First-principles data

DFT (r2SCAN) gives orthorhombic Zn$_{3}$MoN$_{4}$ [No. 31] a bandgap temperature coefficient dE_g/dT at room temperature of -0.41 meV/K, a zero-point renormalisation (ZPR) of E$_{g}$ of -247 meV, a band gap renormalization at room temperature of -318 meV, an E$_{g}$(300 K) − E$_{g}$(0 K) of -71 meV and a mean ε$_{∞}$ of 7.00.